Within r2SCAN+rVV10, a (-212)-oriented surface of ZnIn₁₀Al₈SiP₂₀ [P1, No. 1] (another cut) is found to have a surface energy of 1.0 J/m².

Within r²SCAN, a (102)-oriented surface of Cd₂(SO₄)S [I-42d, No. 122] is found to have a surface energy of 0.4 J/m².

Within r²SCAN, a (0001)-oriented surface of AgTi₃S₆ [P-31m, No. 162] is found to have a surface energy of 0.3 J/m².

Within r²SCAN, a (011)-oriented surface of KBa₃Al₅SiO₁₂Te [P2, No. 3] is found to have a surface energy of 0.9 J/m².

Within r²SCAN, a (211)-oriented surface of Pt₈Ge [I4/mmm, No. 139] is found to have a surface energy of 1.6 J/m².

Within r²SCAN, a (131)-oriented surface of Hf₄SiN₂ [Cmcm, No. 63] is found to have a surface energy of 1.9 J/m².

A (001)-oriented surface of Sb₂Si₂O₇ [C2/m, No. 12] was studied in r²SCAN, where its surface energy equals 0.1 J/m².

Within r2SCAN+U, a (310)-oriented surface of Hf₂TiO₆ [Pbcn, No. 60] is found to have a surface energy of 1.5 J/m².